hydroxylated α-Al2O3(0001) surface with 15.3 bridging OH groups per nm², band of the O-H stretch of hydrogen-bonded OH bonded to two Al (the highest in wavenumber of 4 such; one mode per cell) at the reacting site before the step O-H* + O-MoF5* → (O)2MoF4* + HF (earlier: MoF6 binds at O-H and loses F as HF), supercell cross-section 1.4 nm²
functional: GGA-PBEsol
average length of the bonds undergoing the stretching vibration: 0.971 Å

otherwise H-covered Ge(110), band of the Ge-H stretch of GeH bonded to three Ge (2 modes per cell) at the reacting site after the step AsH3(g) → AsH2* + H* (at two bonded surface atoms (bare Ge and bare Ge)), 1.4 nm² cell
functional: rev-vdW-DF2
remark: the product may have lower forms
average length of the bonds undergoing the stretching vibration: 1.560 Å

saturated AlN(10-10) with one Al–NH2 bond per topmost Al and one N–H bond per topmost N, band of the antisymmetric N-H stretch of weakly hydrogen-bonded NH2 bonded to Al (4 modes per cell) at the reacting site before the step N-H* + Hf(NMe2)4 → N-Hf(NMe2)3* + HNMe2, supercell cross-section 0.9 nm²
functional: rev-vdW-DF2
average length of the bonds undergoing the stretching vibration: 1.023 Å

(110)-oriented silicon with hydrogen surface termination outside the reaction site, band of the symmetric B-H stretch of BH2 bonded to Si (one mode per cell) at the reacting site after the step BH3(g) → BH2* + H* (at two bonded surface atoms (bare Si and bare Si)), supercell cross-section 1.3 nm²
functional: r²SCAN+rVV10
remark: the product may have lower forms
average length of the bonds undergoing the stretching vibration: 1.194 Å
longitudinal interatomic force constant (Cartesian IFC) of the bond: 22.1 eV/Å²

NH2/NH-terminated β-Si3N4(0001) (6.0 NH2 nm⁻², 6.0 NH nm⁻²), band of the Si-I stretch of I bonded to Si (mixed with the skeletal bend at SiH2 bonded to I and N; one mode per cell) at the reacting site after the step N-H* + SiH2I2 → N-SiH2I* + HI, supercell cross-section 1.5 nm²
functional: GGA-PBEsol
remark: the product may have lower forms
average length of the bonds undergoing the stretching vibration: 2.495 Å

hydroxylated α-cristobalite SiO2(101) (single silanols, 4.9 OH/nm²), band of the O-H stretch of weakly hydrogen-bonded OH bonded to Si (one mode per cell) at the reacting site before the step O-H* + SiH3(NiPr2) → O-SiH3* + HNiPr2, supercell cross-section 1.6 nm²
functional: GGA-PBEsol
average length of the bonds undergoing the stretching vibration: 0.985 Å

hydroxylated monoclinic HfO2(-111), with 2.3 terminal OH and 2.3 bridging OH per nm², band of the Hf-O stretch of OH bonded to Hf (mixed with the torsion of OH bonded to Hf; 2 modes per cell) at the reacting site before the step O-H* + HfI4 → O-HfI3* + HI, 1.3 nm² cell
functional: rev-vdW-DF2
average length of the bonds undergoing the stretching vibration: 2.050 Å

4H-SiC(0001) slab with one OH adsorbed on every first-layer Si atom, band of the O-H stretch of hydrogen-bonded OH bonded to Si (12 modes per cell), supercell cross-section 1.0 nm²
functional: r²SCAN+rVV10
remark: an idealized termination
average length of the bonds undergoing the stretching vibration: 0.971 Å
longitudinal interatomic force constant (Cartesian IFC) of the bond: 45.4 eV/Å²
d(H···O): 2.14 Å

Ru(0001) with no preadsorbed species, band of the symmetric Ru-F stretch of F bonded to three Ru (one mode per cell) at the reacting site before the step F* + H* → HF (earlier: HF dissociates at a bond to H), supercell cross-section 1.0 nm²
functional: rev-vdW-DF2
average length of the bonds undergoing the stretching vibration: 2.261 Å

Mo(110) with no preadsorbed species, band of the symmetric C-H stretch of CH2 bonded to C and S (one mode per cell) at the reacting site after the step EtSH → SEt* + H* (EtSH dissociates at a bond to H), supercell cross-section 1.1 nm²
functional: rev-vdW-DF2
remark: the product may have lower forms
average length of the bonds undergoing the stretching vibration: 1.101 Å

hydroxylated monoclinic ZrO2(-111), with 4.5 bridging OH per nm², band of the O-H stretch of OH bonded to two Zr (4 modes per cell) at the reacting site before the step O-H* + MoO2Cl2 → O-MoO2Cl* + HCl, 1.3 nm² cell
functional: rev-vdW-DF2
average length of the bonds undergoing the stretching vibration: 0.975 Å